Calculated properties

Compound  Case  Theory  Remark  Result
Ge-substituted InGaZnO4 (R3m, 25% of the Zn sublattice, 3.1×10²¹ cm⁻³)  non-SOC calculation, crystal with distinct Ga and Zn layers, ordered array of charge-neutral dopants, local symmetry Cs, undoped lattice constants from r2SCAN  r2SCAN  not checked against measurements; the host is distorted throughout the cell; the valence band edge is ill-defined  shift on doping of the fourth-lowest level into which the valence band edge splits 0.921 eV; spectral weight of the fourth-lowest level into which the valence band edge splits 9 %
substitutionally Sb-doped Zn2SnO4 (P4122) (12.5% of Zn sites, 3.1×10²¹ cm⁻³)  r2SCAN cell dimensions of the dopant-free crystal, periodic neutral dopants on 4-coordinate sites with O ligands, local point group 2, spin-orbit effects excluded  r2SCAN  not checked against measurements; its carriers are neither clearly free nor bound  shift on doping of the fourth-lowest level into which the valence band edge splits 0.027 eV; spectral weight of the fourth-lowest level into which the valence band edge splits 43 %
BN in the cubic F-43m structure with 3.12% of the N atoms replaced by Ge (2.7×10²¹ cm⁻³)  without spin-orbit coupling, r2SCAN cell size and shape kept as before doping, periodically spaced neutral dopants, local point group 3m  r2SCAN  not checked against measurements; another form is close in energy, and other methods may prefer it  shift on doping of the fourth-lowest level into which the valence band edge splits (majority spin) 1.776 eV; spectral weight of the fourth-lowest level into which the valence band edge splits (majority spin) 15 %